First-principles data

r2SCAN meta-GGA predicts that Cu at the Pd position in tetragonal Fe$_3$PtPdNi$_3$ intermetallic (P4mm) (sublattice concentration 1/4) has a lattice constant a of 3.644 Å, a lattice constant c of 7.393 Å, a mean distance from the doped site to its 12 nearest neighbours of 2.569 Å and a change in volume per atom of -1.011 %.
HSE06 hybrid DFT gives a (110)-oriented zinc-blende ZnPo surface (d$_{slab}$ = 20.0 Å) an ionization potential of 5.11 eV.
PBEsol+D3(BJ) gives a (100)-oriented tetragonal ordered Mg$_{0.25}$Zn$_{0.75}$O surface (I4/mmm) (d$_{slab}$ = 10.6 Å) (remark: doubtful: it includes the strain energy of another functional's geometry) a surface energy of 1.28 J/m².
GGA-PBEsol gives N replacing O (3-fold site) in PrC₃O₆H₃ (R3m, #160) (1 of 12 replaced) a net spin moment of the cell of 3 μB and a largest spin moment on one atom of 1.603 μB.